r2SCAN meta-GGA gives tetragonal Ga$_2$O$_4$Sr [I-42d, no. 122] an average electron effective mass of 0.36 m₀. r2SCAN meta-GGA predicts that triclinic GdO$_4$Ru [P-1, no. 2] has an average electron effective mass of 1.10 m₀. r2SCAN+rVV10 predicts that monoclinic Cs$_3$Nd$_2$ScTe$_6$ [C2/m, no. 12] has an average electron effective mass of 0.54 m₀. r2SCAN+U predicts that MnH2P4O12 [P21/c] has an average electron effective mass of 0.53 m₀. r2SCAN meta-GGA gives rhombohedral Ca$_3$INa$_3$O$_8$ [R-3m, no. 166] an average electron effective mass of 0.56 m₀. r2SCAN+rVV10 predicts that tetragonal CdMgSe$_2$ [P-4m2, no. 115] has an average electron effective mass of 0.18 m₀. r2SCAN meta-GGA gives Ba2Be2O(BO3)2 [P-6c2] an average electron effective mass of 0.56 m₀. r2SCAN+rVV10 gives triclinic C$_{10}$H$_{13}$NO$_3$ [P-1, no. 2] an average electron effective mass of 4.30 m₀. r2SCAN+rVV10 predicts that monoclinic Cu$_2$NpSe$_5$Sr$_2$ [C2/m, no. 12] has an average electron effective mass of 3.50 m₀. r2SCAN+rVV10 gives monoclinic Cs$_3$LaPm$_2$S$_6$ [C2/m, no. 12] an average electron effective mass of 0.53 m₀. r2SCAN+rVV10 gives monoclinic Ag$_2$Hg$_7$I$_6$P$_8$ [C2/m, no. 12] an average electron effective mass of 0.54 m₀. r2SCAN meta-GGA gives monoclinic BaO$_3$Te [P2$_1$, no. 4] an average electron effective mass of 3.90 m₀. r2SCAN meta-GGA gives tetragonal KLiPa$_2$S$_5$ [I4/mcm, no. 140] an average electron effective mass of 7.70 m₀. r2SCAN+rVV10 gives monoclinic C$_8$H$_5$NO$_6$ [C2/c, no. 15] an average electron effective mass of 20.00 m₀. r2SCAN meta-GGA predicts that tetragonal Am$_2$BaO$_5$Zn [I4/mcm, no. 140] has an average electron effective mass of 3.70 m₀. r2SCAN+U predicts that βI-CoLi$_2$O$_4$Si has an average electron effective mass of 42.00 m₀. r2SCAN meta-GGA gives InMo4Se8 [F-43m] an average electron effective mass of 11.00 m₀. Measurements on BP (zincblende, F-43m) find an electron mass of 0.67 m_e (300 K). r2SCAN meta-GGA gives BP [R-3m] an average electron effective mass of 0.34 m₀. r2SCAN+rVV10 predicts that rhombohedral MnP$_2$S$_6$ [R3, no. 146] has an average electron effective mass of 2.10 m₀. r2SCAN+U gives monoclinic BiCo$_4$O$_8$ [C2/m, no. 12] an average electron effective mass of 9.90 m₀. r2SCAN meta-GGA predicts that orthorhombic CaLi$_2$O$_7$Ta$_2$ [Cmcm, no. 63] has an average electron effective mass of 0.56 m₀. r2SCAN+rVV10 predicts that C6H12Li2O12S2 [P-1] has an average electron effective mass of 12.00 m₀. r2SCAN meta-GGA predicts that monoclinic MgO$_6$Ti$_2$Zn [C2/c, no. 15] has an average electron effective mass of 3.40 m₀. r2SCAN+U predicts that monoclinic Ag$_3$F$_6$Ni [P2$_1$/c, no. 14] has an average electron effective mass of 2.50 m₀.